DFT results

We ran r2SCAN+rVV10 with HSE06 band edges on Ga2AsP(001) [zincblende (100)] on a SrWO4(001) substrate and found that its valence band step from the substrate to the film is 4.49 eV and its conduction band step from the substrate to the film is 0.30 eV.
We ran DFT-HSE06 on AgAlSe2(110) on a MgGeAs2(110) substrate (remark: not checked against measurements) and found that its valence band step from the substrate to the film is -0.78 eV and its conduction band step from the substrate to the film is 0.00 eV.
When BaAl2Te4(100) on a MgAl2C2(10-11) substrate is calculated with r2SCAN+rVV10 with HSE06 band edges, the valence band step from the substrate to the film is -1.69 eV and the conduction band step from the substrate to the film is -2.21 eV.
We ran r2SCAN+rVV10 with HSE06 band edges on t-ZrO2(100) on a Sr2B2O5(101) substrate and found that its valence band step from the substrate to the film is 0.48 eV and its conduction band step from the substrate to the film is 0.01 eV.
When PbTi3O7(100) on a LuNiSb(110) substrate is calculated with r2SCAN+rVV10 with HSE06 band edges, the valence band step from the substrate to the film is -2.80 eV and the conduction band step from the substrate to the film is 0.14 eV.
We ran r2SCAN+rVV10 with HSE06 band edges on 4H SiC(10-10) on a TiO2(110) [P4_2/mnm] substrate and found that its valence band step from the substrate to the film is 2.16 eV and its conduction band step from the substrate to the film is 1.92 eV.
We ran r2SCAN+rVV10 with HSE06 band edges on zinc-blende BN(110) on a trigonal Si3N4(10-10) substrate and found that its valence band step from the substrate to the film is -0.38 eV and its conduction band step from the substrate to the film is -0.73 eV.
We ran r2SCAN+rVV10 on cubic CdS(110) on a ZnSnAs2(110) substrate (remark: not checked against measurements) and found that its valence band step from the substrate to the film is -1.27 eV and its conduction band step from the substrate to the film is -0.03 eV.
We ran r2SCAN+rVV10 with HSE06 band edges on Pnma GeSe(001) on Cmc21 Rb2S3(100) and found that its valence band step from the substrate to the film is 0.58 eV and its conduction band step from the substrate to the film is -0.48 eV.
We ran r2SCAN+rVV10 with HSE06 band edges on SiGe(110) on a BaB2Se6(001) substrate and found that its valence band step from the substrate to the film is 1.46 eV and its conduction band step from the substrate to the film is -0.12 eV.
We ran r2SCAN+rVV10 with HSE06 band edges on BeS(110) on a cubic GeTe(110) substrate and found that its valence band step from the substrate to the film is -2.55 eV and its conduction band step from the substrate to the film is 1.25 eV.
When ZnPtF6(01-12) on an InGaZnO4(11-20) substrate is calculated with r2SCAN+rVV10 with HSE06 band edges, the valence band step from the substrate to the film is -1.78 eV and the conduction band step from the substrate to the film is -0.50 eV.
When Fd-3m ZnGa2O4(100) on Fm-3m PbS(100) is calculated with r2SCAN+rVV10 with HSE06 band edges, the valence band step from the substrate to the film is -3.27 eV.
We ran r2SCAN+rVV10 with HSE06 band edges on Ag2BaGeS4(001) on a BaSe(100) substrate and found that its valence band step from the substrate to the film is 0.26 eV and its conduction band step from the substrate to the film is -0.79 eV.
When WS2(0001) on an AlGaN2(100) [wurtzite (11-20)] substrate is calculated with r2SCAN+rVV10 with HSE06 band edges, the valence band step from the substrate to the film is 1.42 eV and the conduction band step from the substrate to the film is -1.46 eV.
When LaYO3(001) on a CuAlSe2(101) substrate is calculated with r2SCAN+rVV10 with HSE06 band edges, the valence band step from the substrate to the film is -2.01 eV and the conduction band step from the substrate to the film is 2.04 eV.